Calculations on Ba2AuP in Fm-3m, No. 225 (-0.75% biaxial strain in the (111) plane) with DFT-PBEsol yield an average volume per atom of 28.7 Å³/atom.
With DFT-HSE06, we obtain for InGaAl4N3P3 in Cm an average volume per atom of 15.7 Å³/atom.
With SevenNet-l3i5+D3(BJ) (machine-learned potential), we obtain for TiGeO4 in I41/a an average volume per atom of 9.7 Å³/atom.
Calculations on VW in Pm-3m, No. 221 with DFT-r2SCAN yield an average volume per atom of 14.4 Å³/atom.
With BLYP, we obtain for Ag3BiSe4 in P-43m an average volume per atom of 31.3 Å³/atom.
With PET-OMat-S (machine-learned potential), we obtain for Sn3GeO8 in C2/m, No. 12 an average volume per atom of 11.9 Å³/atom.
With DFT-HSE06, we obtain for Sr2MgCrO6 in I4/m, No. 87 (remark: doubtful) an average volume per atom of 11.4 Å³/atom.
Calculations on ScNbO4 in C2/m, No. 12 (+0.8% biaxial strain in the (001) plane) with DFT-r2SCAN yield an average volume per atom of 13.9 Å³/atom.
Calculations on La2AgGa3 in P3m1, No. 156 with PET-OMAD-S (machine-learned potential) yield an average volume per atom of 22.8 Å³/atom.
With PET-OMat-S (machine-learned potential), we obtain for Ga3AlN3As in P3m1 an average volume per atom of 13.9 Å³/atom.
Calculations on Cs2K2Cd4AsP3 in Cm, No. 8 with CAM-B3LYP yield an average volume per atom of 31.4 Å³/atom.
With GFN1-xTB (tight binding), we obtain for SiGe in P3m1 an average volume per atom of 23.1 Å³/atom.
Calculations on Tl7InS4 in P3m1, No. 156 with PET-MAD-S 1.6 (machine-learned potential) yield an average volume per atom of 30.3 Å³/atom.
Calculations on HfNbMo3 in R3m, No. 160 with vdW-DF-cx yield an average volume per atom of 16.7 Å³/atom.
Calculations on Sc2GaP in Cmcm, No. 63 (+0.5% biaxial strain in the (001) plane) with DFT-HSE06 yield an average volume per atom of 19.6 Å³/atom.
With DFT-PBEsol, we obtain for YTiNi4Ga2 in P-6m2, No. 187 an average volume per atom of 14.3 Å³/atom.